First-principles data

Within HSE06 hybrid DFT, Sb on Te's site in Mg3CdTe4 in P-43m (an ordered alloy) is found to have a nearest-neighbor Sb-Te distance (charge state +3) of 2.84 Å, an off-center distance of the Sb dopant, charge state +3 of 1.59 Å, a nearest-neighbor Sb-Te distance (charge state +2) of 2.83 Å, an off-center distance of the Sb dopant, charge state +2 of 1.11 Å, a nearest-neighbor Sb-Mg distance (charge state +1) of 2.76 Å and an off-center distance of the Sb dopant, charge state +1 of 0.73 Å.